Q: What does LDA+SOC give for CoCuAl2 in P4/mmm (on the lattice of TiCuAl2)?
A: The density of states within about 0.2 eV of the Fermi level is 0.734 states/eV per atom, the largest spin moment on one atom is 0.088 μB and the largest orbital moment on one atom, in size is 0.010 μB.